Calculated properties

According to r2SCAN, Na$_{3}$Ca$_{2}$TaO$_{6}$ (Fddd, orthorhombic) has a formation energy from the elements of -2.77 eV/atom.
At the r2SCAN level, cubic sodium tungsten bronze Na$_{3}$W$_{4}$O$_{12}$ (Im$\bar{3}$, cubic) shows a formation energy from the elements of -2.33 eV/atom.
According to r2SCAN+rVV10, Rb$_{2}$NaLiCa$_{4}$I$_{12}$ (P2$_{1}$/c, monoclinic) has a formation energy from the elements of -1.73 eV/atom.
At the r2SCAN level, ScIn(BO$_{3}$)$_{2}$ (R$\bar{3}$, rhombohedral) shows a formation energy from the elements of -2.78 eV/atom.
According to HSE06, 3R-AgInO$_{2}$ has a formation energy from the elements of -1.07 eV/atom.
According to r2SCAN, AuGaO$_{2}$ (P4$_{2}$/mmc, tetragonal) has a formation energy from the elements of -1.21 eV/atom.
According to r2SCAN+rVV10, Ba$_{3}$La$_{2}$Bi$_{3}$ (P6$_{3}$/mcm, hexagonal) has a formation energy from the elements of -1.03 eV/atom.
At the r2SCANh level, Ac$_{4}$PoTe$_{5}$ (Pmc2$_{1}$, orthorhombic) shows a formation energy from the elements of -1.96 eV/atom.
According to HSE06, BeMgAsN3 (Cc) has a formation energy from the elements of -0.55 eV/atom.
At the r2SCAN level, W$_{3}$Mo$_{3}$Ge$_{2}$Si$_{10}$ (P4mm, tetragonal) shows a formation energy from the elements of -0.32 eV/atom.
At the r2SCAN level, InGaN$_{2}$ (C2, monoclinic) shows a formation energy from the elements of -0.33 eV/atom.
According to vdW-DF3-opt2, α-GeTe (R3m, rhombohedral) has a formation energy from the elements of -0.10 eV/atom. Experimentally, it has a formation enthalpy of -33.5 kJ/mol.